Computed values

A surface O atom (bonded to H and 2 Hf, and to Sn of the adsorbate; 0.3 Å above the adsorbate-free surface's top heavy atom) beside reacted Sn(NMe2)4 (turned into C8H25N4Sn (with H from the slab, on Hf and O)) on hydroxylated monoclinic HfO2(001), with 7.6 bridging OH per nm² (coverage 0.95 per nm²) was studied in PBEsol ΔSCF on r2SCAN+rVV10 geometries (remark: its lab check passed, but had no case like this; other products may be lower), where its O 1s binding energy (referenced to the vacuum level of the adsorbate-free surface, calibrated to one measured line) equals 536.61 eV and its ΔEB(O 1s) relative to the substrate line equals 1.21 eV. An O atom (in NO; bonded to N, and to Si of the surface) of reacted NO (turned into CH3NO (with CH3 from the slab, on Si)) on amorphous SiO2 with a surface Si-CH3 density of 4.1 nm⁻² (coverage 0.69 × 10¹⁴ cm⁻²) was studied in PBEsol ΔSCF on r2SCAN+rVV10 geometries (remark: its lab check passed, but had no case like this; one small patch, and a learned potential made the glass; other products may be lower), where its O 1s binding energy (referenced to the vacuum level of the adsorbate-free surface, calibrated to one measured line) equals 538.36 eV and its ΔEB(O 1s) relative to the substrate line equals 1.05 eV.